First-principles data

formula  theory  remark  minimum bond length from adsorbed-species aluminum to surface cobalt [Å]  minimum Al-Al bond length between adsorbate and surface [Å]  minimum bond length from adsorbed-species chlorine to surface cobalt [Å]  longest aluminum-carbon bond length in the adsorbate [Å]  r_max(C–C), adsorbate-internal bonds [Å]  length of the C–H bond in the adsorbed state [Å]
adsorbed Al(CH3CH(CH2)CH3)2Cl on the Al–Co-terminated (110) surface of CoAl  rev-vdW-DF2  some starts fell apart, so it may be short-lived  2.48  2.86  2.32  2.05  1.53  1.16